Compound & Symmetry & System & Functional & Quadrupole coupling eQVzz/h of ¹¹⁵In [MHz] & Net spin on the atom (in its Voronoi cell) [electrons] \\
\hline
bixbyite In2O3 & Ia-3 & Cd on In's site, charge 0, spin 1/2, on the In site with 6 O at a mean 2.19 Å, about C2 symmetry, nucleus: In with 6 O at 2.13 to 2.20 Å, 4.14 Å from the atom with the most spin, mean of 2 alike & r2SCAN on HSE06 geometries & 144 & -0.001 \\